Within r2SCAN+rVV10, InP(110) + 1.4 I/nm² (adsorbed on the bare surface) (1.47 nm² cell) (remark: from a provisional projection) is found to have a back-bond strength as mean ICOHP before modification, In–P bonds that stay intact at surface In bonding to 1 added I of -4.89 eV and a mean ICOHP of remaining indium–phosphorus back bonds after the modification at surface In attached to 1 added I of -4.21 eV.